Computed values

## Si(100)-(2×1), with one Cl on each dimer atom, etch step (*Si)2(*SiCl)SiCl + HCl(g) → (*Si)(*SiCl)SiCl2 + *SiH (HCl breaking the Si-Si back bond; biaxially strained by +2%), 1.23 nm² cell
r²SCAN+rVV10 results
ΔZPE‡ (relative to the adsorbed state): -0.04 eV
transition-state ZPVE relative to that of the separated reactants: -0.03 eV
zero-point energy correction to the adsorption energy prior to reaction: 0.01 eV
zero-point term in the energy of reaction, referenced to the separated reactants: 0.06 eV

## Ti at the bcc Mo Σ11 (113)[1-10] symmetric tilt boundary, Γ = 1/0.99 atoms/nm²
RPBE results
remark: the same calculation in r2SCAN missed its lab check
ΔE_seg for the most stable segregation site, bulk Mo substitutional reference (negative = attractive): -0.27 eV

## hafnium monosilicide (Pnma), (101)-oriented surface, outer planes as cut: Si/Hf/Hf/Hf at depths of 0.0/0.1/1.1/1.5 Å, axes: 6.9 × 3.8 × 5.2 Å
r²SCAN+rVV10//rev-vdW-DF2 results
remark: not checked against measurements
WF: 4.29 eV

## fcc potassium metal, relaxed using the r2SCAN functional
r²SCAN results
areal ballistic conductance for transport normal to the (001) plane: 0.327 ×10¹⁵ S/m²
areal ballistic conductance for transport normal to the (110) plane: 0.326 ×10¹⁵ S/m²
areal ballistic conductance for transport normal to the (111) plane: 0.326 ×10¹⁵ S/m²

## SiO2 in non-crystalline form, reaction Si-O + HCl → Si-Cl + H-O of one molecule with one Si-O bond, for one representative 1.62 Å Si–O bond, attacked Si coordinated by 4 O, leaving O by 2 Si, Si–O–Si angle 142°
r²SCAN+rVV10 results
remark: this method missed its lab check on reaction energies; a learned potential made the glass
ΔGr (T = 25 °C, pi = 1 bar for every gas): 1.76 eV
ΔGr (T = 400 °C, pi = 1 bar for every gas): 2.34 eV
ΔGr (T = 900 °C, pi = 1 bar for every gas): 3.07 eV

## pre-reactive complex of the abstraction TiF4 + SiCl3 → TiF3 + SiCl3F in the gas phase, spin-1/2 state
PBE0-D3(BJ)//ωB97X-D3(BJ) results
remark: not checked against measurements
relative enthalpy at 298 K (vs. separated reactants): -7.3 kJ mol⁻¹

## the gas-phase reaction Rh(allyl)(cod) + NH3 → Rh(NH2)(cod) + propene, cod: 1,5-cyclooctadiene
PBE0-D3(BJ) results
absolute value of the TS imaginary frequency: 1044 cm^-1
transition-state N-H bond length (bond being broken): 1.441 Å
transition-state Rh-C bond length (bond being broken): 3.461 Å
forming C-H bond length in the transition state: 1.281 Å
forming Rh-N bond length in the transition state: 2.046 Å

## the transition state of the gas-phase reaction Al(CH3)3 + cyclo[OSiH2OSiH2OSiH2OSiH2] → Al(OSiH2OSiH2OSiH2OSiH2CH3)(CH3)2, singlet path; second reactant: a molecular model of a siloxane ring of four Si; surface modeled: silica
ωB97X-D3(BJ) results
Si-C distance (forming bond): 2.08 Å
Mayer bond order of the incipient Si···C bond: 0.77

## gas-phase ion-pair formation e⁻ + CH2=NH → CH2⁺ + NH⁻ + e⁻, parent molecule: methanimine
B2GP-PLYP-D3(BJ)//ωB97X-D3(BJ) results
remark: not checked against measurements
reaction threshold energy from thermochemistry at 0 K: 16.61 eV

## amorphous HfO2 with 6.7 OH per nm², reaction O-H* + HfCp(NMe2)3 → O-Hf(C5H5)(NMe2)2* + HNMe2 (HfCp(NMe2)3 = (cyclopentadienyl)tris(dimethylamido)hafnium) at a full inhibitor layer of ethanol (bound by EtOH + OH* → C2H5O* + H2O; 5.9 per nm²), less one molecule per cell,, 1.19 nm² cell, gas at 10 Pa
transition-state theory on optB88-vdW//r²SCAN+rVV10 results
remark: not checked against measurements; one patch of a glass that a learned potential made; with estimated vibrations
log10 of the net turnover frequency in s⁻¹ at 150 °C, neglecting competing reactions: -23.1
log10 of the net turnover frequency in s⁻¹ at 250 °C, neglecting competing reactions: -20.1
log10 of the net turnover frequency in s⁻¹ at 350 °C, neglecting competing reactions: -18.1

## SiCl4 on amorphous Si3N4 bearing NH2 and NH at 4.3 and 4.3 per nm², respectively, molecular adsorption, coverage 0.86 nm⁻²
rev-vdW-DF2//r²SCAN+rVV10 results
remark: not checked against measurements; one small patch, and a learned potential made the glass; the surface is metastable, as it has a lower form; a bond of the surface opens
binding energy to the surface (negative if bound): -0.90 eV

## monoclinic (P21/c) ZrO2 with La on 12.5% of the cation sites and compensating vacancies on 3.12% of the O sites, with the dopants filling adjacent cation planes in turn, normal to the polar phase's c axis, stress-free, Zr28La4O62 cell
HSE results
remark: not checked against measurements
⟨ε∞⟩: 4.43

## bixbyite indium sesquioxide (Ia-3), In-site vanadium, at the In site with 6 O neighbors (average distance 2.19 Å), spin moment 1 μB in the +1 charge state and 2 μB in the 0 charge state
HSE results
remark: the carrier changes its orbital on the way; from an extrapolated curve; such barriers missed their lab check, and real ones can be far lower
activation barrier for capture of an electron at charge +1, Marcus model: 0.15 eV

## 4H-carborundum, Si-site Mo (Mo_{Si}), Si_k site, net magnetic moment 2 μB when the charge is 0 and 3 μB when it is -1
HSE results
remark: the spin is unsure; such values missed their lab check
full width at half maximum of the emission band at 0 K for hole capture at charge -1: 0.37 eV

## decomposition of surface-bound BHCl to surface-bound BCl and hydrogen adatom on Rh(111)
optB88-vdW//rev-vdW-DF2 results
remark: the same calculation in rev-vdW-DF2 missed its lab check; the saddle is mainly another motion than the bond's breaking
forward activation barrier from the adsorbed reactant: 0.05 eV

## the gas-phase reaction CF2CCHC(CF2)OH → CF2CCHC(CF2)O + H
CCSD(T)//PBE0-D3(BJ) results
ΔrH(298 K): 346.6 kJ mol⁻¹

## Cl on S's site in free-standing monolayer MoS2 (2H) under 4% biaxial tension
r²SCAN+rVV10 results
remark: depends on the cell's size; a carrier spreads over the cell; a lower bound, as the guest's own compounds aren't counted; not checked against measurements
E_f (q = 0, Mo-rich, μ_Cl from Cl2 gas): -0.68 eV
E_f (q = 0, S-rich, μ_Cl from Cl2 gas): 0.63 eV

## decomposition of surface-bound CH2C(O)CHC(O)O to surface-bound CH2C(O)CHCO and oxygen adatom on Cu(111)
r²SCAN+rVV10//rev-vdW-DF2 results
remark: the same calculation in rev-vdW-DF2 missed its lab check
forward activation barrier from the adsorbed reactant: 1.31 eV

## gas-phase electron-impact dissociative ionization SiO2 + e⁻ → O⁺ + SiO + 2e⁻
B2GP-PLYP-D3(BJ)//ωB97X-D3(BJ) results
remark: not checked against measurements
reaction threshold energy from thermochemistry at 0 K: 18.01 eV

## the aqueous cleavage of the Si-N bond of Si(NHSiH3)2(NH2)-NH2 (a cluster model of silicon nitride) by HF, 3 further explicit waters, etchant at 1 mol/L, associative path
r²SCAN-D4/SMD//B3LYP-D4 results
remark: this method missed its lab check; the change with temperature is unreliable; ωB97M-V's Si-N barriers are far below those from measured etch rates
base-10 logarithm of the per-bond Eyring rate in s⁻¹ at 80 °C and an etchant concentration of 1 mol L⁻¹: 9.5

## amorphous ternary oxide containing indium and gallium in a mole ratio of 2 to 1, In atom (with a share of the trapped electrons; neighbours O at 2.19, 2.30, 2.31, 2.38 and 2.53 Å; nearest metal In at 3.03 Å; 1.86 Å from the defect) at an O vacancy (charge 0; the missing O was bonded to 4 In; nearest metals In at 1.9 Å, In at 2.1 Å, In at 2.2 Å, In at 2.6 Å and In at 3.6 Å)
r²SCAN results
remark: such values missed their lab check, which had only other elements; a learned potential made the glass; it may ionize in a larger cell
QCC C_Q for In-115: 196 MHz
asymmetry ηQ of the quadrupole coupling tensor: 0.52

## substitutional P on the Al site at the Σ5 (310)[001] symmetric tilt grain boundary in L1₂-ordered Al3Sc, Γ = 1/1.06 atoms/nm²
RPBE results
remark: not checked against measurements
solute binding energy at the most stable site relative to a substitutional site in bulk Al3Sc, negative if bound: -1.01 eV

## amorphous In-Ga-Zn oxide (In:Ga:Zn = 1:1:4), Zn atom (bonded to 4 O at 1.94 to 2.03 Å), defect-free, quenched sample 3
HSE06 on r²SCAN geometries results
remark: such values missed their lab check; a learned potential made the glass
⁶⁷Zn NMR quadrupolar coupling parameter C_Q: -15.9 MHz

## (10-12)[1-210] symmetric tilt grain boundary in AlB2-type TiB2
r²SCAN results
remark: not checked against measurements
W_sep: 4.14 J/m^2

## a-In–Ga–Zn–O with cation ratio In:Ga:Zn = 1:1:2, O atom (bonded to 1 In, 1 Ga and 1 Zn at 1.89 to 2.08 Å), quenched, defect-free, sample ID 5
r²SCAN with semicore states results
remark: such values missed their lab check; a learned potential made the glass; the sign means little, as η is near 1
oxygen-17 quadrupolar coupling C_Q: 4.21 MHz

## (Mg, Ta) co-doped layered hexagonal AlN with 16.7% Mg and 8.33% Ta on the cation sites, layers held flat, epitaxially strained to the (0001) plane of the wurtzite phase at +3% biaxial strain, single Al36Mg8Ta4N48 SQS
r²SCAN+rVV10 results
crystal volume per cation-sublattice site: 19.95 Å³
axial ratio: 1.311
average biaxial film stress σf (compressive negative): -12.6 GPa

## bare Ru(0001), reaction Si(nPr)(OMe)3 → Si(nPr)(OMe)2* + OMe* (Si(nPr)(OMe)3 = trimethoxy(propyl)silane), 1.01 nm² cell, gas at 10 Pa
transition-state theory on optB88-vdW//r²SCAN+rVV10 results
remark: r2SCAN+rVV10 missed its lab check on sticking probabilities; the product can fall back, so it assumes a further step that takes 1 s
log10 of the net turnover frequency in s⁻¹ at 150 °C, neglecting competing reactions: 3.9
log10 of the net turnover frequency in s⁻¹ at 250 °C, neglecting competing reactions: 1.9
log10 of the net turnover frequency in s⁻¹ at 350 °C, neglecting competing reactions: -1.1
log10 of the net turnover frequency in s⁻¹ at 450 °C, neglecting competing reactions: -3.2

## cleavage of the ZrF4–PH3 bond in gas-phase ZrF4(PH3)
r²SCAN-D4//ωB97X-D3(BJ) results
remark: not checked against measurements
ΔE_diss(0 K): 0.37 eV

## amorphous ternary oxide containing gallium and zinc in a mole ratio of 1 to 2, O atom (bonded to 1 Ga and 3 Zn; 3.69 Å from the defect) at interstitial H (charge +1; as a hydroxyl; nearest metals Zn at 2.5 Å, Zn at 2.5 Å, Zn at 2.7 Å, Zn at 2.9 Å and Zn at 3.2 Å)
HSE06 on r²SCAN geometries results
remark: such values missed their lab check; a learned potential made the glass; includes a lasting rearrangement of the glass
oxygen-17 quadrupolar coupling C_Q: -1.93 MHz

## exchange reaction TaF5(g) + AlH(CH3)2(g) → TaHF4(g) + Al(CH3)2F(g)
ωB97X-D3(BJ) results
new Ta–H bond length in the first product: 1.75 Å
Mayer bond order between the newly bonded Ta and H atoms in the first product: 0.98
partial atomic charge (Hirshfeld) on Ta in product 1: 0.94 e
interatomic distance R(Al-F) of the newly created bond in the second product: 1.67 Å
MBO(Al–F) for the new bond in the second product: 1.06
net charge on Al in the second product from Hirshfeld population analysis: 0.65 e

## gas-phase dissociation Si(NMe2)2(NEtMe) → Si(NMe2)2 + NEtMe
r²SCAN-D4//ωB97X-D3(BJ) results
remark: not checked against measurements
ΔE_diss(0 K): 2.00 eV

## am-Ga2O3, Ga atom (bonded to 5 O; 3.49 Å from the defect) at an O vacancy (charge 0; the missing O was bonded to 3 Ga; nearest metals Ga at 1.5 Å, Ga at 1.7 Å, Ga at 2.2 Å, Ga at 3.3 Å and Ga at 3.5 Å)
HSE06 on r²SCAN geometries results
remark: such values missed their lab check; a learned potential made the glass
C_Q(⁷¹Ga): -13.9 MHz